DFT results

When Ca2MgNi3N3 (space group Amm2) is calculated with r2SCAN (remark: the magnetic order is undecided), the magnetic moment is 0.10 μB per atom.
When In3P2SCl (space group Pmn2_1, #31) is calculated with r2SCAN+rVV10, the magnetic moment is 0.00 μB per atom.